Computed values

## Li2SnO6H6(010) slab (P21/c), H termination above a half-occupied layer of Li2O4H2, H, O and Sn, from the bulk band edges
r²SCAN results
ionization potential: 6.6 eV

## Cs2(UO2)2(SO4)3 (P-421m), (001) surface, ending in half a plane of Cs over Cs, from the bulk band edges
HSE results
ionization potential: 7.0 eV